Computed values

[DFT (r2SCAN)] Rb2ThBr6 (I4/m): density = 4.19 g/cm³, energy above competing phases = 8 meV/atom, cohesive energy = 3.76 eV/atom
[DFT (r2SCAN)] Sr2RhH5 (P4/nmm, tetragonal): density = 4.27 g/cm³, energy above competing phases = -15 meV/atom, cohesive energy = 3.26 eV/atom; vs experimental value: Sr2RhH5 (fluorite-type metal lattice, Fm-3m): density 4.2 g/cm³
[DFT (r2SCAN)] EuRhC2 (Amm2, orthorhombic): density = 7.98 g/cm³, energy above competing phases = 25 meV/atom, cohesive energy = 5.97 eV/atom, states at Fermi level = 0.67 per eV per atom
[DFT (r2SCAN)] Fr2PdBr4 (I4/mmm, tetragonal): density = 4.55 g/cm³, energy above competing phases = -19 meV/atom
[DFT-PBE] Er2HfO4Br2 (Ccce, orthorhombic): density = 7.17 g/cm³, energy above competing phases = 44 meV/atom
[r²SCAN+U] NiFe4Ti3O12 (P-1, triclinic): density = 4.92 g/cm³, energy above competing phases = 28 meV/atom
[HSEsol] KAgBr3 (Pnma, orthorhombic): density = 4.30 g/cm³, energy above competing phases = 23 meV/atom
[DFT (r2SCAN)] Cu2ZnTiS4 (P-42m, tetragonal): density = 4.03 g/cm³, energy above competing phases = 122 meV/atom, cohesive energy = 4.04 eV/atom
[r²SCAN+U] Li3Co2GaO6 (P-3m1, trigonal): density = 5.12 g/cm³, energy above competing phases = 19 meV/atom
[DFT-PBE] Y2Hf3Os2Ir3 (P4/mmm, tetragonal): density = 14.94 g/cm³, cohesive energy = 7.40 eV/atom, states at Fermi level = 0.34 per eV per atom
[DFT (r2SCAN)] Pr2CoAlO6 (C2/m): density = 7.16 g/cm³, energy above competing phases = -5 meV/atom
[DFT (r2SCAN)] Mg2ScAlTe5 (P3m1, trigonal): density = 4.81 g/cm³, energy above competing phases = 69 meV/atom, cohesive energy = 3.45 eV/atom
[r²SCAN+rVV10] PbSn2S13 (Cm, monoclinic): density = 3.61 g/cm³, energy above competing phases = 104 meV/atom, cohesive energy = 3.31 eV/atom
[r²SCAN+rVV10] cinnabar (HgS) (P3221, trigonal): density = 8.11 g/cm³, cohesive energy = 2.15 eV/atom; vs experimental value: density 8.1 g/cm³ (trigonal, red, 293 K); HgS (phase not stated): cohesive energy 398.3 kJ/mol, or 2.064 eV per atom (enthalpy of atomisation at 298 K)
[DFT (r2SCAN)] NaLi2 (P63/mmc, hexagonal): density = 0.75 g/cm³, energy above competing phases = 38 meV/atom, cohesive energy = 1.37 eV/atom, states at Fermi level = 0.43 per eV per atom
[r²SCAN+rVV10] FePS4 (I222, orthorhombic): density = 2.49 g/cm³, cohesive energy = 3.76 eV/atom
[DFT (r2SCAN)] Sc3Co4Si4 (Immm, orthorhombic), non-spin-polarized: density = 5.27 g/cm³, cohesive energy = 5.20 eV/atom, states at Fermi level = 0.57 per eV per atom
[r²SCAN+U] CrV2O6 (P42/mnm, tetragonal): density = 4.72 g/cm³, energy above competing phases = 40 meV/atom, states at Fermi level = 0.08 per eV per atom
[r²SCAN+rVV10] B7Se2 (C2/m, monoclinic): density = 3.76 g/cm³, energy above competing phases = 28 meV/atom, cohesive energy = 5.63 eV/atom, states at Fermi level = 0.06 per eV per atom
[r²SCAN+rVV10] CsInBiSb (C2/m, monoclinic): density = 6.13 g/cm³, energy above competing phases = -9 meV/atom, cohesive energy = 2.63 eV/atom
[r²SCAN+D4] SiHBr3 (P63, hexagonal): density = 2.96 g/cm³
[r²SCAN+rVV10] Zn(OH)2·3H2O (C2, monoclinic): density = 2.58 g/cm³, energy above competing phases = 23 meV/atom, cohesive energy = 3.60 eV/atom
[DFT-PBEsol] Li3Sc2V2C (R-3m, rhombohedral): density = 2.70 g/cm³, states at Fermi level = 0.86 per eV per atom
[r²SCAN+rVV10] cubic BaFeO3 (Pm-3m, cubic): density = 6.62 g/cm³, energy above competing phases = 57 meV/atom, cohesive energy = 5.42 eV/atom, states at Fermi level = 0.11 per eV per atom; vs experimental value: BaFeO3 (perovskite type): density 6.303 g/cm³ (X-ray cell volume)